Simulation summary

r²SCAN+rVV10 predicts that ScNiBi(110) (F-43m) covered by SiSe₂(010) (Ibam) has a work of separation of 0.863 J/m², a shortest interfacial contact distance of 2.36 Å and an interface dipole Δ of 0.784 eV.

r²SCAN+rVV10 predicts that GaO₂H(100) (Pnma) covered by GeO₂(10-11) (P3₁21) has a work of separation of 1.18 J/m², a shortest interfacial contact distance of 0.983 Å and an interface dipole Δ of 1.23 eV.

r²SCAN gives Sc4CN3 [P4/mmm] a formation energy of -1.67 eV atom⁻¹.

r²SCAN+rVV10 with HSE06 band edges gives the CrO₂(110) (P4₂/mnm)/CdSe(110) (F-43m) contact (remark: this method failed a lab check: a barrier's change between two metals on one substrate) an n-type Schottky barrier height of 1.23 eV and a p-type Schottky barrier height of 0.161 eV.

r²SCAN+rVV10 with HSE06 band edges predicts that AlGaN₂(100) (Pmc2₁) [wurtzite (11-20)] on a Pr₂O₃(01-11) (P-3m1) substrate (remark: 4f levels left out) has a valence band lineup (AlGaN₂ measured from Pr₂O₃) of 0.942 eV and a conduction band lineup (AlGaN₂ measured from Pr₂O₃) of 0.135 eV.

r²SCAN+rVV10 predicts that BAs(110) (F-43m) covered by TiSb₂(110) (I4/mcm) has a shortest interfacial contact distance of 2.20 Å and an interface dipole Δ of -0.383 eV.

r²SCAN+rVV10 with HSE06 band edges predicts that P-3m1 MgBr2(0001) on R-3m LiRhO2(0001) has a valence band lineup (MgBr₂ measured from LiRhO₂) of -4.01 eV and a conduction band lineup (MgBr₂ measured from LiRhO₂) of -1.94 eV.

r²SCAN+rVV10 gives Fd-3m TiW(100) [bcc (100)] on I4/mcm Ba3SiO5(001) a shortest interfacial contact distance of 1.96 Å and an interface dipole Δ of 3.74 eV.

r²SCAN+rVV10 predicts that BN(110) (F-43m) covered by HfRu(110) (Pm-3m) has a shortest interfacial contact distance of 2.09 Å and an interface dipole Δ of -0.446 eV.

r²SCAN+rVV10 predicts that InGaSb₂(100) (P-4m2) [zincblende (110)] covered by HfO₂(11-1) (P2₁/c) has a work of separation of 0.440 J/m², a shortest interfacial contact distance of 1.92 Å and an interface dipole Δ of 0.101 eV.

a dielectric-dependent hybrid + SOC predicts that Ca0.5Pb0.5TiO3/NaSbO3 on Sr0.5Ca0.5GeO3(001) has a valence band lineup (Ca₀.₅Pb₀.₅TiO₃ measured from NaSbO₃) of 2.81 eV, a calculated energy gap of Ca₀.₅Pb₀.₅TiO₃ of 2.05 eV and a calculated energy gap of NaSbO₃ of 4.22 eV.

r²SCAN+rVV10 gives HfO₂(11-1) (P2₁/c) covered by NiB(010) (Cmcm), fit 2 a shortest interfacial contact distance of 1.90 Å and an interface dipole Δ of 0.659 eV.

r²SCAN+rVV10 with HSE06 band edges gives BeTe(110) (F-43m) on a GaAs(110) (F-43m) substrate a valence band lineup (BeTe measured from GaAs) of -0.354 eV and a conduction band lineup (BeTe measured from GaAs) of 0.723 eV.

r²SCAN+rVV10 with HSE06 band edges predicts that CaF₂(111) (Fm-3m) on a SrY₂O₄(001) (Pnma) substrate has a valence band lineup (CaF₂ measured from SrY₂O₄) of -3.28 eV and a conduction band lineup (CaF₂ measured from SrY₂O₄) of 0.912 eV.

r²SCAN+rVV10 with HSE06 band edges gives SnO₂(101) (P4₂/mnm) on a PbCl₂(101) (Pnma) substrate a valence band lineup (SnO₂ measured from PbCl₂) of -0.529 eV and a conduction band lineup (SnO₂ measured from PbCl₂) of -1.93 eV.

r²SCAN+rVV10 gives P63/mmc Ta4AlC3(0001) on P63/mmc BN(0001) a shortest interfacial contact distance of 2.24 Å and an interface dipole Δ of 1.48 eV.

r²SCAN+rVV10 gives Pm-3m HoTl(100) on R-3m KPrO2(10-14) (remark: this method failed a lab check: work of separation) a work of separation of 1.90 J/m².

r²SCAN+rVV10 with HSE06 band edges predicts that AlF₃(01-12) (R-3c) on a RbBr(100) (Fm-3m) substrate has a valence band lineup (AlF₃ measured from RbBr) of -5.71 eV and a conduction band lineup (AlF₃ measured from RbBr) of -0.328 eV.

r²SCAN+rVV10 gives SrSnO₃(010) (Pnma) covered by LuS(100) (Fm-3m) a shortest interfacial contact distance of 2.06 Å and an interface dipole Δ of -0.651 eV.

r²SCAN+rVV10 gives Li₂Te(110) (Fm-3m) covered by RuO₂(110) (P4₂/mnm) a shortest interfacial contact distance of 1.91 Å and an interface dipole Δ of 0.372 eV.

r²SCAN+rVV10 predicts that Bi₂Al₄O₉(010) (Pbam) covered by Au(111) (Fm-3m) has a shortest interfacial contact distance of 2.62 Å and an interface dipole Δ of 1.10 eV.

r²SCAN+rVV10 with HSE06 band edges predicts that NaMgF₃(001) (Pnma) on a CaF₂(110) (Fm-3m) substrate has a valence band lineup (NaMgF₃ measured from CaF₂) of -1.24 eV and a conduction band lineup (NaMgF₃ measured from CaF₂) of -1.13 eV.

r²SCAN+rVV10 gives Bi₂Ru₂O₇(111) (Fd-3m) covered by Sr(0001) (P6₃/mmc) a shortest interfacial contact distance of 2.31 Å.

r²SCAN+rVV10 with HSE06 band edges predicts that R-3c GaF3(10-14) on Pm-3m SrTiO3(110) has a valence band lineup (GaF₃ measured from SrTiO₃) of -3.41 eV and a conduction band lineup (GaF₃ measured from SrTiO₃) of 1.01 eV.